According to DFT (LDA), Ba₂Mg₄SSe₅ [C2] (remark: doubtful: it includes the strain energy of another functional's geometry) has an energy of mixing ΔE_mix (reference states: BaMg₂S₃ and BaMg₂Se₃, both in space group Immm) of 0.455 meV atom⁻¹.